We ran r²SCAN on tetragonal LaCu2BS4 (No. 121) and found that its net magnetization is 0.00 μB per atom.
We ran r²SCAN on LiNbO3-type FeScO3 (R3c) and found that its heat of formation is -2.74 eV atom⁻¹.
When trigonal TlLuS2 (No. 164) is calculated with HSE06, the calculated direct band gap is 3.03 eV, the crystal density is 7.17 g/cc and the energy relative to competing phases is 33 meV atom⁻¹.
We ran PBE on monoclinic RbGd2F7 (No. 12) and found that its net magnetization is 1.40 μB per atom.
We ran r²SCAN on rhombohedral InIr3S6 (No. 146) and found that its G-modulus is 69 GPa and its Young's modulus of elasticity is 178 GPa.
When hexagonal CrRu3 (No. 194) is calculated with r²SCAN, the maximum atomic magnetic moment μ_max is 2.39 Bohr magnetons, the μ0M is 0.17 T, the magnitude of the spin polarization at the Fermi level is 3 % and the E(lowest non-FM order) − E(FM) is 17 meV per magnetic atom.
When CsCaMoF5 (Pmmm) is calculated with r2SCAN+U, the heat of formation is -3.13 eV atom⁻¹.
When rhombohedral Fr2GeH6 (No. 160) is calculated with r²SCAN, the crystal density is 4.34 g/cc and the energy relative to competing phases is 16 meV atom⁻¹.